Calculated properties

Be-doped rock-salt MgO (4 Be replacing Mg in 16 formula units), lowest arrangement found, stress-free, space group Pmn21, pseudocubic axes a ≤ b ≤ c, single domain at 0 K and fixed strain by r2SCAN+rVV10 with PBEsol's Born charges and ε∞ (remark: this method missed its lab check; r2SCAN+rVV10 misses the rise in permittivity seen in real (Be,Mg)O films) => isotropic average of the static dielectric tensor 8.55, static dielectric constant along a 8.51, static dielectric constant along b 8.51, static permittivity parallel to the c axis 8.63
tetragonal (P42/nmc) phase of Hf0.5Zr0.5O2 doped with Cr on 12.5% of cation sites, with 3.12% of the O sites vacant for charge compensation, stress-free, one quasi-random Hf14Zr14Cr4O62 cell by HSE (remark: the same calculation in r2SCAN+rVV10 missed its lab check; the tetragonal cell is distorted, and is tetragonal only on average) => mean static dielectric constant at fixed strain 29.9, lowest eigenvalue of the clamped static dielectric tensor 21.2, intermediate principal clamped static permittivity ε^S 33.7, largest principal static εr at constant strain 34.8
ZrO2 (Pca2₁) doped with Ti at 3.12% of the cation sublattice, stress-free, one quasi-random Zr31TiO64 cell by r2SCAN+rVV10 => mean static dielectric constant at fixed strain 26.3, static dielectric constant for E ∥ a (long axis), clamped cell 22.2, εb at fixed strain (static) 28.4, static k value along the polar c axis at fixed strain 28.4
m-phase ZrO2 (P21/c), La dopant at 6.25% of cation sites, O vacancies at 1.56% (charge-compensating) and 3.12% (uncompensated) of O sites, stress-free, one quasi-random Zr30La2O61 cell by HSE (remark: not checked against measurements) => mean static dielectric constant at fixed strain 20.4, one third of the trace of the optical dielectric tensor 4.92, lowest eigenvalue of the clamped static dielectric tensor 17.2, intermediate principal clamped static permittivity ε^S 21.1, largest principal static εr at constant strain 23.0
anatase polymorph of TiO2 with 1 O-site vacancy and substitution of 1 Ti by Pb per 16 formula units, lowest arrangement found, stress-free, space group Pm, the ideal anatase cell's axes a ≤ b, single domain at 0 K and fixed strain by LDA (remark: the same calculation in r2SCAN+rVV10 missed its lab check; functionals disagree over twofold along one direction) => isotropic average of the static dielectric tensor 46.5, static dielectric constant along a 41.8, static dielectric constant along b 71.7, static permittivity parallel to the c axis 26.1
perovskite BaTiO3 with 2 Ga substituting for Ti and 1 O vacancy per 8 formula units, lowest arrangement found, stress-free, space group P4mm, pseudocubic axes a ≤ b ≤ c, single domain at 0 K and fixed strain by GGA-PBEsol (remark: the same calculation in r2SCAN+rVV10 missed its lab check; a very soft mode makes the permittivity uncertain along one axis; functionals disagree over twofold along one direction; the cell is polar, so this may be a frozen ferroelectric's response) => isotropic average of the static dielectric tensor 279, static dielectric constant along a 406, static dielectric constant along b 406, static permittivity parallel to the c axis 25.9
monoclinic Hf0.5Zr0.5O2 of space group P21/c doped with Al (6.25% of cation sites) and Sc (6.25% of cation sites), compensated by vacancies on 3.12% of O sites, stress-free, one quasi-random Hf14Zr14Al2Sc2O62 cell by r²SCAN => mean static dielectric constant at fixed strain 18.7, lowest eigenvalue of the clamped static dielectric tensor 15.9, intermediate principal clamped static permittivity ε^S 19.4, largest principal static εr at constant strain 20.9
monoclinic (P21/c) Hf0.5Zr0.5O2 with S on 3.12% of the anion sites, stress-free, one quasi-random Hf16Zr16O62S2 cell by r²SCAN => mean static dielectric constant at fixed strain 20.2, lowest eigenvalue of the clamped static dielectric tensor 16.6, intermediate principal clamped static permittivity ε^S 21.1, largest principal static εr at constant strain 22.8
monoclinic (P21/c) ZrO2 with uncompensated vacancies on 1.56% of the O sites, clamped to the polar phase's (001) plane at +2% biaxial strain, in its own lowest orientation, Zr32O63 cell by LDA (remark: not checked against measurements) => mean static dielectric constant at fixed strain 19.3, static permittivity normal to the film at fixed strain, with its long axis in the film's plane and its twofold axis in the film's plane 22.1, one third of the trace of the optical dielectric tensor 5.49, lowest eigenvalue of the clamped static dielectric tensor 16.2, intermediate principal clamped static permittivity ε^S 19.6, largest principal static εr at constant strain 22.1
anatase TiO2 with 4 Al for Ti and 4 Ta for Ti in 8 formula units, lowest arrangement found, stress-free, space group P2/c, the ideal anatase cell's axes a ≤ b, single domain at 0 K and fixed strain by GGA-PBEsol (remark: the same calculation in r2SCAN+rVV10 missed its lab check) => isotropic average of the static dielectric tensor 13.6, static dielectric constant along a 13.0, static dielectric constant along b 13.0, static permittivity parallel to the c axis 14.7
perovskite polymorph of CaHfO3, (001) film at +1% biaxial strain, space group P21/m, pseudocubic axes a ≤ b, single domain at 0 K and fixed strain by r2SCAN+rVV10 with PBEsol's Born charges and ε∞ (remark: not checked against measurements) => isotropic average of the static dielectric tensor 30.6, total (electronic + ionic) out-of-plane dielectric constant 22.4, static dielectric constant along a 26.8, static dielectric constant along b 42.6, static permittivity parallel to the c axis 22.4
rutile TiO2 supercell (8 formula units) containing 1 oxygen vacancy and 2 La substituting for Ti, lowest arrangement found, stress-free, space group P1, the ideal rutile cell's axes a ≤ b, single domain at 0 K and fixed strain by GGA-PBEsol (remark: the same calculation in r2SCAN+rVV10 missed its lab check; the rutile cell is probably only metastable; the rutile cell is partly reconstructed; undoped rutile TiO2 comes out much too soft) => isotropic average of the static dielectric tensor 27.2, static dielectric constant along a 23.6, static dielectric constant along b 24.3, static permittivity parallel to the c axis 33.6
vacancy-compensated Y-doped Pca2₁ HfO2, Y on 6.25% of cation sites and vacancies on 1.56% of O sites, (111) film at -1% biaxial strain, one quasi-random Hf30Y2O63 cell by LDA (remark: not checked against measurements) => mean static dielectric constant at fixed strain 20.6, ε⊥ (static, normal to the film plane, fixed strain) 21.0, one third of the trace of the optical dielectric tensor 5.09, static dielectric constant for E ∥ a (long axis), clamped cell 18.4, εb at fixed strain (static) 22.2, static k value along the polar c axis at fixed strain 21.3
tetragonal (P42/nmc) Hf0.5Zr0.5O2, clamped to the polar phase's (111) plane at -3% biaxial strain, in its own lowest orientation, one quasi-random Hf16Zr16O64 cell by r2SCAN+rVV10 (remark: this method missed its lab check; the tetragonal cell is distorted, and is tetragonal only on average) => mean static dielectric constant at fixed strain 21.3, static permittivity normal to the film at fixed strain, with its fourfold axis at about 55° to the film's normal 13.4, lowest eigenvalue of the clamped static dielectric tensor 13.0, intermediate principal clamped static permittivity ε^S 17.2, largest principal static εr at constant strain 33.8
vacancy-compensated Al-doped Pca2₁ ZrO2, Al on 18.8% of cation sites and vacancies on 4.69% of O sites, stress-free, one quasi-random Zr26Al6O61 cell by HSE (remark: the polar phase is strongly distorted) => mean static dielectric constant at fixed strain 26.1, static dielectric constant for E ∥ a (long axis), clamped cell 19.6, εb at fixed strain (static) 27.0, static k value along the polar c axis at fixed strain 31.8
polar orthorhombic (Pca21) HfO2 with Si on 3.12% of the cation sites and Sn on 3.12% of the cation sites, stress-free, one quasi-random Hf30SiSnO64 cell by GGA-PBEsol => mean static dielectric constant at fixed strain 23.4, static dielectric constant for E ∥ a (long axis), clamped cell 20.0, εb at fixed strain (static) 25.9, static k value along the polar c axis at fixed strain 24.4
polar orthorhombic (Pca21) ZrO2 with Y on 6.25% of the cation sites and Nb on 6.25% of the cation sites, stress-free, one quasi-random Zr28Y2Nb2O64 cell by r2SCAN+rVV10 => mean static dielectric constant at fixed strain 26.0, static dielectric constant for E ∥ a (long axis), clamped cell 22.1, εb at fixed strain (static) 28.1, static k value along the polar c axis at fixed strain 28.0
tetragonal (P42/nmc) phase of Hf0.5Zr0.5O2 doped with Ba on 9.38% of cation sites, with 4.69% of the O sites vacant for charge compensation, stress-free, one quasi-random Zr15Hf14Ba3O61 cell by r²SCAN (remark: the same calculation in r2SCAN+rVV10 missed its lab check; the tetragonal cell is distorted, and is tetragonal only on average) => mean static dielectric constant at fixed strain 33.1, lowest eigenvalue of the clamped static dielectric tensor 25.3, intermediate principal clamped static permittivity ε^S 32.1, largest principal static εr at constant strain 42.0
monoclinic (P21/c) Hf0.5Zr0.5O2 with S on 6.25% of the anion sites, stress-free, one quasi-random Hf16Zr16O60S4 cell by r²SCAN => mean static dielectric constant at fixed strain 21.4, lowest eigenvalue of the clamped static dielectric tensor 18.0, intermediate principal clamped static permittivity ε^S 22.1, largest principal static εr at constant strain 24.0
O-deficient orthorhombic Pca2_1 HfO2 with uncompensated vacancies on 6.25% of the O sites, stress-free, Hf32O60 cell by HSE (remark: not checked against measurements) => mean static dielectric constant at fixed strain 21.4, one third of the trace of the optical dielectric tensor 5.33, static dielectric constant for E ∥ a (long axis), clamped cell 19.7, εb at fixed strain (static) 23.0, static k value along the polar c axis at fixed strain 21.6
monoclinic (P21/c) HfO2 with Y on 6.25% of the cation sites and compensating vacancies on 1.56% of the O sites, stress-free, one quasi-random Hf30Y2O63 cell by r²SCAN => mean static dielectric constant at fixed strain 17.5, lowest eigenvalue of the clamped static dielectric tensor 14.7, intermediate principal clamped static permittivity ε^S 18.2, largest principal static εr at constant strain 19.6
O-deficient, Ca-doped monoclinic Hf0.5Zr0.5O2 (P21/c), 9.38% of cation sites holding Ca and 4.69% of O sites empty for charge neutrality, stress-free, one quasi-random Zr15Hf14Ca3O61 cell by r2SCAN+rVV10 => mean static dielectric constant at fixed strain 17.8, lowest eigenvalue of the clamped static dielectric tensor 15.6, intermediate principal clamped static permittivity ε^S 18.3, largest principal static εr at constant strain 19.5
Hf-substituted rutile TiO2 (1 Hf_Ti per 8-f.u. cell), (110) film clamped to the lattice of IrO2, space group Imm2, the ideal rutile cell's axes a ≤ b, single domain at 0 K and fixed strain by r2SCAN+rVV10 with PBEsol's Born charges and ε∞ (remark: this method missed its lab check; functionals give different space groups; for one orientation of the dopants; the cell is polar, so this may be a frozen ferroelectric's response; undoped rutile TiO2 comes out much too soft) => isotropic average of the static dielectric tensor 285, total (electronic + ionic) out-of-plane dielectric constant 267, static dielectric constant along a 366, static dielectric constant along b 366, static permittivity parallel to the c axis 123
polar orthorhombic (Pca21) ZrO2 with Sn on 3.12% of the cation sites and uncompensated vacancies on 3.12% of the O sites, stress-free, one quasi-random Zr31SnO62 cell by GGA-PBEsol (remark: not checked against measurements) => mean static dielectric constant at fixed strain 28.3, one third of the trace of the optical dielectric tensor 5.97, static dielectric constant for E ∥ a (long axis), clamped cell 24.7, εb at fixed strain (static) 30.4, static k value along the polar c axis at fixed strain 29.9